According to PET-OMat-S (machine-learned potential), KAlSTe (Pmm2) has an average volume per atom of 32.9 Å³ per atom.